According to HISS, monoclinic La4MoSbSe2 (P2/m) has a computed band gap Eg of 0.0 eV.

According to mBEEF, orthorhombic MnO3Cl (Cmc2_1) (at 4 GPa) has a computed band gap Eg of 2.0 eV.

According to r2SCAN, cubic NaBa2O6At (Fm-3m) (-3.6% uniaxial strain parallel to [001]) has a computed band gap Eg of 1.6 eV.

According to HSE06, rhombohedral CsNaInBi (R3m) has a computed band gap Eg of 0.7 eV.

At the HSE06 level, monoclinic NbFe2Au8 (C2/m) shows a computed band gap Eg of 0.0 eV.

At the PBEsol level, orthorhombic BiTaO4 (Cmc2_1) shows a computed band gap Eg of 2.7 eV. Experimentally, BiTaO4 (phase not stated) has a band gap of 2.6 eV.

At the HSE06 level, Ge6SnTe8 (R-3) (+1.5% shear strain between [11-20] and [0001]) shows a computed band gap Eg of 0.2 eV.

At the HSE06+D3(BJ) level, tetragonal TaNbS (P4mm) shows a computed band gap Eg of 0.0 eV.

According to OFR2, hexagonal VCoSi (P-62m) has a computed band gap Eg of 0.0 eV.

At the HSE06 level, tetragonal Hg2PoTe (P4/mmm) (+3% axial strain along [110] at fixed cross-section) shows a computed band gap Eg of 0.0 eV.

At the HSE06 level, trigonal WSTe (P3m1) shows a computed band gap Eg of 0.0 eV.

At the BEEF-vdW level, hexagonal La12PdAuIn4 (P-62m) (under biaxial strain of -2.25% in the (0001) plane, other dimensions fixed) shows a computed band gap Eg of 0.0 eV.

According to HSE06, hexagonal Pd6HfGe4 (P-6m2) has a computed band gap Eg of 0.0 eV.

At the HSE06 level, AgCuNiSn (Pmmm) shows a computed band gap Eg of 0.0 eV.

According to HSE06, tetragonal TiGe2 (I4/mmm) (in the MoGe2 lattice) has a computed band gap Eg of 0.0 eV. Experimentally, unstrained TiGe2 (Fddd) has a band gap of 0 eV (metallic, no gap).

At the r2SCAN level, orthorhombic Co2Cu4AgMg (Pmm2) (in the Co2Cu4AgAl lattice) shows a computed band gap Eg of 0.0 eV.